crystal & symmetry & case & method & remark & result \\
\hline
amorphous InGaZnO_x (In/Ga/Zn molar ratio 2/1/3) & - & O atom (bonded to 1 Ga and 3 Zn; 3.01 Å from the defect) at an O vacancy holding one H (charge +1; as H on metal; the missing O was bonded to 2 In, 1 Ga and 1 Zn; nearest metals Ga at 1.7 Å, In at 2.2 Å, In at 2.5 Å, Zn at 2.5 Å and Ga at 3.2 Å) & r2SCAN meta-GGA & not checked against measurements; a learned potential made the glass; without the cell's charged background, about 0.2 eV higher per unit of positive charge; with the core hole its sign may differ & initial-state O 1s binding-energy shift (relative to its element's mean in the defect-free film) 0.41 eV; initial-state O 1s binding-energy shift (relative to the same atom without the defect) 0.28 eV \\
4H-SiC & - & $\mathrm{Ge_{Si}}$-$\mathrm{H_{i}}$, Si_k site, net magnetic moment 1 μB when the charge is 0 and 0 μB when it is -1 & HISS & one charge is never the lowest (negative U); the pair isn't bound at some charges; such barriers missed their lab check, and real ones can be far lower & classical capture barrier from the configuration-coordinate curves (electron capture at charge 0) 0.70 eV; Marcus capture barrier (electron capture at charge 0) 0.63 eV; Marcus capture barrier (hole capture at charge -1) 0.16 eV \\
Si & Fd$\bar{3}$m & beryllium replacing silicon at the Shockley partial of 90° character, Burgers vector 1/6⟨112⟩, line along ⟨110⟩, glide plane (111), core structure: glide set, with the double-period reconstruction, one defect per 15.4 Å of line & HSE06 on r2SCAN geometries & not checked against measurements & most stable charge state (at the core, Fermi level at mid-gap) -1 e; most stable charge state (in the bulk, Fermi level at mid-gap) -2 e; transition level above the bulk valence band (0/-1, at the core) 0.39 eV; transition level above the bulk valence band (-1/-2, at the core) 0.76 eV; transition level above the bulk valence band (0/-1, in the bulk) 0.12 eV; transition level above the bulk valence band (-1/-2, in the bulk) 0.40 eV \\
ordered Hf$_{0.5}$Zr$_{0.5}$O$_{2}$ & Pc & $\mathrm{C_{O}}$-$\mathrm{Ti_{Hf}}$, +2 charge state, polar o-phase, Hf and Zr ordered on alternate (001) planes, O site with O–Hf = 2.04–2.13 Å (×2) and O–Zr = 2.17 Å (×1) & r2SCAN meta-GGA & - & Bader charge of O (one atom 3.0 Å from the defect's centre) -1.32 e; Bader charge of O (one atom 3.1 Å from the defect's centre) -1.32 e; Bader charge of Zr (one atom 3.2 Å from the defect's centre) 2.68 e; Bader charge of O (mean over 3 atoms 3.2 Å from the defect's centre) -1.32 e; Bader charge of O (one atom 3.4 Å from the defect's centre) -1.34 e; Bader charge of O (mean over 2 atoms 3.5 Å from the defect's centre) -1.33 e \\
zinc-blende GaAs & F-43m & Nb on Ga's site, in its lowest form at each charge & r2SCAN meta-GGA & - & transition level above valence band (+1/0) 0.13 eV; pressure coefficient of the transition level's height above the valence band (+1/0) -7 meV/GPa; pressure coefficient of the transition level's depth below the conduction band (+1/0) 118 meV/GPa \\
Cu diffusion along the Σ5 twist grain boundary on the (001) plane of fcc Al & - & - & RPBE & the same calculation in r2SCAN missed its lab check; may depend on the cell's width & activation energy including any defect formation (along [310]) 0.82 eV; activation energy including any defect formation (along [-130]) 0.82 eV; activation energy in the easiest direction minus the bulk's -0.32 eV; activation energy in the easiest direction minus the bulk's, plus the segregation energy -0.54 eV \\
[Ce(C$_{3}$H$_{2}$O$_{4}$)$_{2}$(H$_{2}$O)$_{4}$] dissolved in water & - & square antiprismatic, singlet, ligand bound by 4 carboxyl O; ligand, in any protonation state: malonate & ωB97M-V/SMD//B3LYP-D4 with 12 explicit outer waters & - & total intrinsic atomic orbital charge on the outer waters 0.22 e \\
NiCp(NO) adsorbed on Ni-terminated δ-Ni2Si(100) (axes b < a < c) precovered with 13.4 Si per nm² & - & 1.05 nm² cell & r2SCAN+rVV10//rev-vdW-DF2 & the same calculation in rev-vdW-DF2 missed its lab check on clean surfaces; an adsorbed state may be short-lived; an adsorbate's ring lies on the surface, and has nearly left its metal; it binds differently on the clean surface & change in adsorption energy from the clean surface (positive if weaker) -0.01 eV \\